Simulation summary

compound	symmetry	system	functional	remark	result
nitratine (nitrate of soda)	R-3c	electrons as charge carriers	r2SCAN + spin-orbit coupling	-	Seebeck coefficient S at room temperature and doping concentration 1e+18 cm⁻³ -630 μV/K; Seebeck coefficient S at room temperature and doping concentration 1e+19 cm⁻³ -432 μV/K; Seebeck coefficient S at room temperature and doping concentration 1e+20 cm⁻³ -238 μV/K; Seebeck coefficient S at room temperature and doping concentration 1e+21 cm⁻³ -77 μV/K
La2MgVO6	R-3	-	HSE06	-	high-frequency dielectric constant ε∞ 4.71; optical refractive index 2.17; birefringence 0.040; sub-bandgap reflectance 0.136; electronic polarizability αe 15.7 Å³ per formula unit
CuCrZrS4	Cm	-	r2SCAN	without LO-TO splitting	top zone-centre optical mode 387 cm⁻¹
chalcopyrite LiInTe2	I-42d	electrons	HSE06 + spin-orbit coupling	-	maximum power factor divided by relaxation time at room temperature with a Seebeck coefficient magnitude of at least 100 μV/K 2.7 ×10¹⁰ W/(m K² s); maximum power factor divided by relaxation time at 600 K with a Seebeck coefficient magnitude of at least 100 μV/K 29 ×10¹⁰ W/(m K² s)
pyrochlore Tm2Mn2O7	-	-	r2SCAN+U	-	Tm-projected ⟨ωph⟩ 127 cm⁻¹; Mn-projected ⟨ωph⟩ 339 cm⁻¹; O-projected ⟨ωph⟩ 467 cm⁻¹
GaSiTe	R-3m	-	r2SCAN and r2SCAN+rVV10	-	εs 10.7
Co8Al	I4/mmm	-	PBEsol	-	current-weighted carrier mean free path ℓ (300 K) 36 nm; current polarization (j_maj − j_min)/(j_maj + j_min) 93 %
KCuZrS3	Cmcm	-	r2SCAN + spin-orbit coupling	The undoped crystal's own electrons and holes change the coefficient by 10 μV/K or more up to 10¹⁹ per cm³ at 900 K, and the second set's often at heavier doping and lower temperature too. Those values hang on the gap, and on giving electrons and holes the same relaxation time. r2SCAN usually makes a gap too narrow. HSE06 gives these bands a gap of 1.49 eV	undoped conductivity σ divided by scattering time τ at 600 K 0.0036 ×10¹⁸ per Ω m s; undoped conductivity σ divided by scattering time τ at 900 K 0.088 ×10¹⁸ per Ω m s